transition-state theory on ωB97M(2)//PBE0-D3(BJ) run on gas-phase reaction SeH(vinyl) → SeH2 + C2H2 (remark: not checked against measurements) finished: log10[k∞(200 °C)/s⁻¹] = -23.3, log10[k∞(300 °C)/s⁻¹] = -16.7, log10[k∞(400 °C)/s⁻¹] = -12.0
B2GP-PLYP-D3(BJ)//ωB97X-D3(BJ) run on the gas-phase dissociative ionization e⁻ + RuO3 → RuO2⁺ + O + 2 e⁻ (remark: not checked against measurements) finished: thermochemical threshold at 0 K = 14.89 eV
HSE06+rVV10 on r2SCAN+rVV10 geometries run on one Ag atom on an ideal, vacancy-free InSe ML membrane (freestanding) (remark: the same calculation in r2SCAN+rVV10 missed its lab check; may not be converged) finished: binding energy at the most stable site, relative to the free atom (positive = bound) = 0.76 eV, transition-state energy for penetration relative to the free atom = 0.12 eV
HSE06 on r2SCAN geometries run on amorphous phase of In-Ga-Zn-O with 5:1:6 cation stoichiometry, O atom (bonded to 3 In and 1 Zn; 3.02 Å from the defect) at an O vacancy holding two H (charge +2; as one H on metal and a hydroxyl; the missing O was bonded to 2 In and 1 Ga; nearest metals Ga at 1.7 Å, In at 2.1 Å, Zn at 3.2 Å, In at 3.3 Å and Zn at 3.4 Å) (remark: such values missed their lab check; a learned potential made the glass; the sign means little, as η is near 1) finished: ¹⁷O C_Q = -2.79 MHz